Simulation summary

Task: estimate the HSE06 on r²SCAN geometries result for an In atom (neighbours O at 2.11, 2.11, 2.17, 2.19 and 2.34 Å; H at 2.38 Å; nearest metal Ga at 2.84 Å; 2.38 Å from the defect) at interstitial H (charge 0; as H on metal; nearest metals Zn at 1.8 Å, In at 2.4 Å, Zn at 2.6 Å, In at 2.7 Å and Zn at 2.8 Å) in reduced-density amorphous InGaZnO4 (ρ = 5.24 g cm⁻³) (remark: a learned potential made the glass; the structure isn't a minimum in HSE06; this method's Ga and In couplings were 30 to 70% too small in two measured radicals; the isotropic part lacks core polarization; this form is never the stable one in HSE06).
Answer: isotropic hyperfine interaction with the indium-115 nucleus -45.4 MHz, A_min(¹¹⁵In) (hyperfine principal value of smallest magnitude) -27.9 MHz, ¹¹⁵In HFCC (intermediate-magnitude principal component) -53.7 MHz and A_max(¹¹⁵In) (hyperfine principal value of largest magnitude) -54.7 MHz